Computed values

When the reaction ZrF(OH)(g) + e⁻ → Zr(OH)⁺(g) + F⁻(g) + e⁻ is calculated with PBE0-D3(BJ)//ωB97X-D3(BJ) (remark: not checked against measurements; a ground state's spin is unsure), the thermochemical threshold energy at 0 K is 9.51 eV.
When a single gas-phase pair of neutral Sc and Zn atoms (lowest electronic state found, relative to the separated-atom limit) is calculated with scalar-relativistic PBE0 (remark: not checked against measurements), the interaction energy (0.2 Å apart) is 11542.5 eV, the interaction energy (0.25 Å apart) is 7024.4 eV, the interaction energy (0.3 Å apart) is 4524.0 eV, the interaction energy (0.35 Å apart) is 3076.9 eV, the interaction energy (0.4 Å apart) is 2192.0 eV and the interaction energy (0.45 Å apart) is 1595.8 eV.
We ran HSE06 on Ag on In's site in ZnInGaO4 (space group R3m) and found that its distance from the Ag atom to its nearest neighbour, O (charge -1) is 2.19 Å, its displacement of the Ag atom from the lattice site (charge -1) is 0.03 Å, its distance from the Ag atom to its nearest neighbour, O (charge -2) is 2.38 Å and its displacement of the Ag atom from the lattice site (charge -2) is 0.18 Å.
We ran RPBE//rev-vdW-DF2 on CHNC adsorbed at the (011) face of IrSi with Si termination (axis convention b < a < c) (remark: the same calculation in rev-vdW-DF2 missed its lab check) and found that its formation energy (against CH4(g), NH3(g) and H2(g)) is 4.56 eV.
We ran LDA on r2SCAN+rVV10 geometries on the (010) 180° DW in polar Pca21-phase Hf0.929Ti0.071O2 (tetragonal distortion pattern reversed across the wall, polar layers aligned, Pbca-like at the wall, single random configuration of 168 sites) (remark: not checked against measurements) and found that its wall energy is -35 mJ/m² and its mean barrier for the wall to move one step, held flat (with oxygen crossing the cation plane) is 247 mJ/m².
When the Mg-decorated bcc Mo Σ11(332)[1-10] symmetric tilt GB (Mo-site substitution, solute areal density 1.07 nm⁻²) is calculated with r2SCAN + Landauer transport (remark: this method missed its lab check on pure metals' clean boundaries; may not be converged), the specific resistance added to the clean boundary's is 0 fΩ m², the specific resistance is 0.914 fΩ m², the mean electron reflection probability is 52.4 % and the Landauer conductance per area is 0.5731 ×10¹⁵ S/m².
When an O atom (bonded to N, and to Ti of the surface) of intact adsorbed NO on clean TiN(100) slab (coverage 0.86 × 10¹⁴ cm⁻²) is calculated with r2SCAN ΔSCF on r2SCAN+rVV10 geometries (remark: not checked against measurements), the core-level O 1s binding-energy shift (relative to O bonded to 2 H in gaseous H2O, after adding the adsorbate-free surface's work function) is -5.90 eV, the initial-state part of the O 1s shift (relative to O bonded to 2 H in gaseous H2O, after adding the adsorbate-free surface's work function) is -0.27 eV and the final-state (screening) part of the O 1s shift (relative to O bonded to 2 H in gaseous H2O, after adding the adsorbate-free surface's work function) is -5.63 eV.
When an O atom (neighbours Zn at 2.04 Å (which has 4 O), In at 2.18 Å (5 O), In at 2.20 Å (5 O), In at 2.25 Å (6 O)) in amorphous InGaZnO_x (In/Ga/Zn molar ratio 2/1/1) (quenched structure 3, no defects, broadening of 1 eV, energy axis shifted so the ZnO peak matches experiment) is calculated with r2SCAN with half a core hole (remark: such values missed their lab check; a learned potential made the glass), the onset of the O K-edge absorption (where the cross-section reaches 0.25 Mb) is 531.51 eV, the centroid of the O K-edge absorption (over 528 to 548 eV) is 538.27 eV, the peak energy of the O K-edge absorption (1st of 2 peaks) is 533.7 eV and the peak energy of the O K-edge absorption (2nd of 2 peaks) is 538.4 eV.
When Ga-doped tetragonal (P42/nmc) Hf0.5Zr0.5O2 with Ga on 6.25% of cation sites and compensating vacancies on 1.56% of O sites (on a (111) polar-phase template at -1% epitaxial strain, in its own energetically favored orientation, one Hf15Zr15Ga2O63 quasirandom configuration) is calculated with r2SCAN+rVV10 (remark: the tetragonal cell is distorted, and is tetragonal only on average), the effective coordination number of Ga is 4.1, the mean bond length of Ga is 1.897 Å, the effective coordination number of Hf is 6.4, the mean bond length of Hf is 2.123 Å, the effective coordination number of Zr is 6.5 and the mean bond length of Zr is 2.144 Å.
We ran r2SCAN with semicore states on an O atom (bonded to 2 In and 2 Ga at 1.92 to 2.32 Å) in a-InGaO (In:Ga = 1:1) (quenched structure 1, no defects) (remark: such values missed their lab check; a learned potential made the glass) and found that its quadrupole coupling C_Q of ¹⁷O is 3.50 MHz.
We ran r2SCAN + spin-orbit coupling on Ni2B (space group I4/mcm) (remark: not checked against measurements) and found that its product ρλ of resistivity and mean free path (constant mean free path, along a) is 9.35 ×10⁻¹⁶ Ω m², its product ρλ of resistivity and mean free path (constant mean free path, along c) is 5.84 ×10⁻¹⁶ Ω m² and its product ρλ of resistivity and mean free path (constant mean free path, averaged over directions) is 7.79 ×10⁻¹⁶ Ω m².
We ran r2SCAN-D4//ωB97X-D3(BJ) on gaseous SbCl3(NH3) (name: amminetrichloroantimony) (remark: not checked against measurements) and found that its vertical ionization energy is 9.42 eV, its adiabatic ionization energy is 8.93 eV, its adiabatic electron affinity (the anion is in loosely held pieces) is 1.70 eV and its anion vertical detachment energy (the anion is in loosely held pieces) is 3.65 eV.
When polar orthorhombic (Pca21) HfO2 with Al on 6.25% of the cation sites and Nb on 6.25% of the cation sites (stress-free, one quasi-random Hf28Al2Nb2O64 cell, uniform polarization reversal with the polar and spacer layers swapping roles) is calculated with r2SCAN+rVV10 (remark: not checked against measurements), the switching barrier is 50.9 meV per formula unit, the energy of the reversed state relative to the start, with the dopants left in place is 9.8 meV per formula unit and the spontaneous polarization (half the charge switched along c) is 49.2 μC/cm².
When the C-N pair (C(Si)–N(Si)) in Si (charge 0, spin 1/2, about C3v symmetry, nucleus: Si with 4 Si at 2.35 to 2.36 Å, 4.03 Å from the atom with the most spin, mean of 3 alike) is calculated with HSE06 (remark: sensitive to the k-mesh; the isotropic part lacks core polarization), the isotropic ²⁹Si hyperfine coupling a is 4.93 MHz and the axial ²⁹Si hyperfine coupling b (A∥ = a + 2b) is -0.45 MHz.
We ran optB86b-vdW on antiparallel bilayer PtSe2 sliding from AbC AcB to AbC BaC stacking (under -4% biaxial strain, stacking listed bottom to top, anions in uppercase) (remark: the same calculation in r2SCAN+rVV10 missed its lab check; sensitive to the choice of valence shells) and found that its width of a shear domain wall (Frenkel-Kontorova model) is 2.87 nm.
We ran HSE06 on r2SCAN+rVV10 geometries on Ga-doped tetragonal (P42/nmc) Hf0.5Zr0.5O2 with Ga on 6.25% of cation sites and compensating vacancies on 1.56% of O sites (0 GPa, Hf15Zr15Ga2O63 quasirandom supercell, single configuration) (remark: not checked against measurements) and found that its theoretical band gap (counting any defect levels) is 5.81 eV.
When Hf3Ni2Si3 (space group Cmcm) (structure optimized with r2SCAN, axes chosen so that c > b > a) is calculated with PBEsol, the ballistic conductance per area (across the (001) plane) is 0.450 ×10¹⁵ S/m², the ballistic conductance per area (across the (100) plane) is 0.306 ×10¹⁵ S/m², the ballistic conductance per area (across the (010) plane) is 0.444 ×10¹⁵ S/m², the ballistic conductance per area (across the (110) plane) is 0.338 ×10¹⁵ S/m², the ballistic conductance per area (across the (101) plane) is 0.326 ×10¹⁵ S/m² and the ballistic conductance per area (across the (011) plane) is 0.441 ×10¹⁵ S/m².
When a single Mo adatom on the Co_0.75Al_0.25 top layer of Co(0001) is calculated with r2SCAN+rVV10 (remark: this method missed its lab check on metal adatoms; the added element's arrangement is assumed), the adsorption energy from the free atom (negative if bound) is -3.285 eV.
We ran r2SCAN on an O atom (bonded to 2 In and 1 Zn; 2.95 Å from the defect) at an O vacancy (charge 0; the missing O was bonded to 1 In, 1 Ga and 1 Zn; nearest metals Ga at 1.6 Å, Zn at 1.6 Å, In at 2.0 Å, In at 3.5 Å and Ga at 3.6 Å) in amorphous In-Ga-Zn oxide (In:Ga:Zn = 2:1:2) (remark: such values missed their lab check; a learned potential made the glass) and found that its quadrupole coupling C_Q of ¹⁷O is 4.65 MHz and its field-gradient asymmetry η is 0.34.
We ran harmonic transition-state theory on rev-vdW-DF2 on the reaction NH2N* → NHN* + H* on Ir(211) (remark: this method missed its lab check on barriers) and found that its log10 of the forward rate constant in s⁻¹ (200 °C) is 5.8, its log10 of the forward rate constant in s⁻¹ (300 °C) is 6.9, its log10 of the forward rate constant in s⁻¹ (400 °C) is 7.7 and its log10 of the backward rate constant in s⁻¹ (300 °C, per site at unit coverages) is 3.0.
When a C atom (in C2H6N; bonded to 3 H and N; one of 2 alike) of reacted Mo(NMe2)4 (split into C6H18MoN3 (on O) and C2H6N (on Si)) on surface of dried amorphous SiO2, with exposed Si atoms under strain and 1.4 free OH per square nanometre (coverage 0.69 × 10¹⁴ cm⁻²) is calculated with PBEsol ΔSCF on r2SCAN+rVV10 geometries (remark: not checked against measurements; one small patch, and a learned potential made the glass; the surface is metastable, as it has a lower form; other products may be lower), the core-level C 1s binding-energy shift (relative to C bonded to 3 H and N in gaseous Mo(NMe2)4) is 0.39 eV.
When the gas-phase dissociative ionization e⁻ + CF3COMe → CH3C(O)CF2 + F⁺ + 2 e⁻ (parent molecule: 1,1,1-trifluoroacetone) is calculated with PBE0-D3(BJ)//ωB97X-D3(BJ), the thermochemical threshold energy at 0 K is 22.15 eV.
We ran HISS on Ru in an interstitial position (Ru(i)) in monoclinic HfO2 (space group P2_1/c) (N↑ − N↓ equivalent to 0 μB at q = 0 and 1 μB at q = -1, higher-lying local minimum at q = -1) (remark: one charge is never the lowest (negative U); the host also self-traps holes; such values missed their lab check) and found that its vertical emission energy if radiative (hole capture at charge -1) is 5.63 eV.
When the Al-H pair (Al(Zr)–H(i)) in HfZrO4 (space group Pc) (polar orthorhombic phase, Hf and Zr in alternate (001) planes, charge -2, C1 symmetry, local vibrational mode: the 2nd highest of 3) is calculated with PBEsol at r2SCAN's lattice, the harmonic wavenumber (96-site cell, one k-point) is 1134 cm-1.